PBEsol run on InMn2O6Sc [P-3m1], -3.6% (0001) biaxial strain finished: magnetic moment = 0.71 μB per atom
PBEsol run on ordered Sn0.5Si0.5O2 [P2], +0.75% strain applied along the [010] axis finished: volume = 14.9 Å³ per atom
PBE0 run on B3GaP4 [P-43m] finished: computed smallest direct gap = 1.959 eV
PBE run on Sr2SnTiO6 [Amm2] (remark: doubtful) finished: computed band gap = 2.49 eV
EAM (force field) run on TiTaAl6 [Cmmm], +1.5% biaxial strain in the (001) plane finished: energy relative to the unstrained cell = 3.145 meV/atom, mean in-plane stress, positive in tension = 1.903 GPa
PBEsol run on C6Sn [P6/mmm] (remark: doubtful: it relaxed to a cell whose proportions differ from the given one's by over 8%) finished: volume = 15.2 Å³ per atom
LAK run on As2Os [Pnnm], in the unit cell of CoAs2 finished: computed smallest direct gap = 0.652 eV
r2SCAN run on AlB4InMn4 [Cmmm], spin-unpolarized finished: density of states within about 0.4 eV of the Fermi level = 0.576 states/eV per atom
PBE run on CHf2N3Ti2 [R-3m], +1.5% strain applied along the [0001] axis finished: lattice constant a = 3.139 Å, lattice constant c = 30.90 Å, density = 9.573 g/cm³, mean distance to the nearest neighbour = 2.210 Å, shortest distance from Ti to its first shell of neighbours = 2.157 Å, longest distance from Ti to its first shell of neighbours = 2.212 Å
PBE+U run on CaGd3Si8 [R32] finished: largest spin moment on one atom = 7.040 μB
PBEsol run on AgF4Fe [Cmmm] finished: volume = 14.1 Å³ per atom
LDA run on CNTiV [R3m], uniaxially strained by -1.5% along [0001], zero transverse strain finished: density of states within about 0.2 eV of the Fermi level = 0.400 states/eV per atom, mean Fermi velocity = 4.567 10⁵ m/s, energy relative to the unstrained cell = 3.843 meV/atom, uniaxial stress, positive in tension = -9.156 GPa
PBE run on In [Pm-3m] finished: density of states within about 0.2 eV of the Fermi level = 0.574 states/eV per atom, mean Fermi velocity = 12.89 10⁵ m/s, elastic constant C11 = 70.12 GPa, elastic constant C12 = 10.86 GPa, elastic constant C44 = -5.93 GPa
GFN1-xTB (tight binding) run on GeN4Si2 [Pm], +3% [010]/[100] shear strain finished: computed smallest direct gap = 3.944 eV
PBEsol run on ordered Cd0.25Zn0.75Se [Pm] finished: density = 5.440 g/cm³, mean distance to the nearest neighbour = 2.462 Å, lattice constant a = 6.671 Å, lattice constant b = 4.051 Å, lattice constant c = 7.054 Å, β of the conventional cell = 90.06 °
Tersoff (force field) run on ordered Ge0.25Si0.75 [Cmcm], uniaxially strained by +4.5% along [001], zero transverse strain finished: energy relative to the unstrained cell = 21.71 meV/atom, uniaxial stress, positive in tension = 7.294 GPa
r2SCAN+D3(BJ) run on WC-type MoN [P-6m2] finished: formation energy = -0.46 eV per atom; vs measured: MoN (phase not stated): formation enthalpy -17 kcal/mol
HSE06 run on GeS2 [P42/nmc] finished: computed smallest direct gap = 2.368 eV
PBEsol run on BaO6PbSn2 [P4/mmm] (remark: doubtful: it includes the strain energy of another functional's geometry) finished: formation energy = -1.82 eV per atom
r2SCAN run on YTaO4 [P-4m2] finished: hole mass (harmonic mean over directions) = 1.377 m_e
PW91 run on ordered PbS0.25Se0.75 [I4/mmm] (remark: doubtful: the gap is so narrow that the bands may be inverted) finished: hole mass (harmonic mean over directions) = 0.096 m_e
rev-vdW-DF2 run on ordered W0.5Mo0.5Te2 [P-3m1], -0.8% (0001) biaxial strain finished: strain normal to the (0001) plane = 0.394 %
PBE+D3(BJ) run on AsTaF8 [Cmmm], at 1.5 GPa finished: computed band gap = 2.65 eV
PBE run on ordered Ge0.5Si0.5O2 [P63], biaxially strained by -3% in the (0001) plane, cell otherwise fixed finished: energy relative to the unstrained cell = 9.082 meV/atom, mean in-plane stress, positive in tension = -2.727 GPa